DFT results

crystal & space group & case & theory & remark & VBM depth below vacuum [eV] & expt. \\
\hline
tetradymite-type Sb2SeTe2 & R-3m & sheet, 3 layers & LDA & - & 4.94 & - \\
Ge7C(010) slab & No. 8 & 3.8-Å-thick slab & PBEsol & - & 4.92 & - \\
CsAlBr4 & Pnma & (001) surface, 15.4 Å film & PBE & - & 7.01 & - \\
ZnGeCl6 & - & neutral Vac_Zn defect in a sheet, cell size N_atoms = 32 & WC & - & 7.42 & - \\
Al2InP2As(11-20) slab & No. 156 & 8.0-Å-thick slab & PBE0@PBE & - & 6.27 & - \\
Ge2N2O(010) slab & No. 9 & 8.1-Å-thick slab & PBE & - & 6.61 & - \\
SnPb3O4 & I4mm & sheet, 2 layers & LDA & doubtful & 3.78 & - \\
diamond cubic Si & Fd-3m & (111) surface, 12.6 Å film, hydrogen-capped & PBEsol & - & 4.71 & - \\
InGaS2 & R3m & sheet, 2 layers & HSE06@PBE & doubtful & 6.77 & - \\
2H-aluminum nitride(10-10) slab & - & 13.5-Å-thick slab & PBE & - & 5.65 & AlN (P63mc): ionisation energy 9.5 eV (air-exposed epitaxial film, unchanged after sputter and anneal, synchrotron ARUPS) \\
AlGaIn2P4(11-20) slab & No. 156 & 4.0-Å-thick slab & PBEsol & - & 5.65 & - \\
TiSiC2(10-10) slab & No. 186 & 8.4-Å-thick slab & PBE & - & 4.93 & - \\